DFT results

| Formula | Symmetry | System | Functional | Remark | Result |
|---|---|---|---|---|---|
| MgMoN2 | P63/mmc | Ag substituting for Mo, 1 in 8 | PBEsol+SOC | doubtful: the moment doesn't fit the electron count, so bands are partly filled on this k-mesh | net spin magnetisation per cell 1.681 μ_B; highest spin moment of any atom 0.258 μ_B; maximum absolute local orbital moment 0.076 μ_B |
| ZrSiO4 | I41/amd | V substituting for Zr, 1 in 8 | DFT (PBEsol) | - | net spin magnetisation per cell 1 μ_B; highest spin moment of any atom 0.904 μ_B |